Computed values

the reaction CH3CHCH2N(CH3)CH3* → CH3CHCH2* + N(CH3)2* on Al/Cu-terminated θ-CuAl2(101) by harmonic transition-state theory on optB88-vdW//rev-vdW-DF2 (remark: the same calculation in rev-vdW-DF2 missed its lab check on barriers) → log10 k_fwd (s⁻¹) at 200 °C 3.9, log10 k_fwd (s⁻¹) at 300 °C 5.9, log10 k_fwd (s⁻¹) at 400 °C 7.2, log10(k_rev/s⁻¹) at 300 °C, per site at unit coverages 1.9
a-In–Ga–Zn–O with cation ratio In:Ga:Zn = 2:3:1, O atom (bonded to 3 Ga at 1.86 to 1.94 Å), defect-free, quenched sample 4 by LAK on r2SCAN geometries (remark: such values missed their lab check; a learned potential made the glass) → C_Q(¹⁷O) 5.89 MHz